With r2SCAN+SOC, we obtain for the (11-20) surface of LaYBiTe in R3m (6.7 Å film) an electron work function of 3.19 eV.
Calculations on a neutral Ta self-interstitial in Cs2TaF2Br4 in C2/m, #12 (36-atom cell) with r2SCAN yield a largest atomic shift in the host crystal of 1.143 angstrom.
With PBEsol, we obtain for La3YBi3Sb in Amm2 an enthalpy of formation of -1.08 eV per atom.
Calculations on Al on a lattice site in hcp Co in P63/mmc, #194 (1 in 36) with LDA (remark: doubtful) yield a total spin moment ms of the cell of 52.84 Bohr magnetons.
With r2SCAN, we obtain for the (100) surface of RbMoPO5Cl in P4/nmm (12.9 Å film) a maximum local spin moment of 0.881 Bohr magnetons.
Calculations on the (100) surface of Y5SiSe5 in C2/m (12.1 Å film) with LDA yield a theoretical band-gap energy of 0.00 eV.
Calculations on the Ga2AlAs3 (10-10) surface in P31m, #157 (12.0 Å film) with GAM yield a theoretical lowest direct band-gap energy E_dir of 1.427 eV.
Calculations on a Ru atom occupying a Co lattice site in PuCo2 in Fd-3m, #227 (25% Ru) with r2SCAN yield a DOS near EF (about ±0.4 eV) of 1.859 states/eV per atom, a spin polarization near the Fermi level of 51.94 %, a total spin moment ms of the cell of 11.64 Bohr magnetons and a maximum local spin moment of 4.756 Bohr magnetons.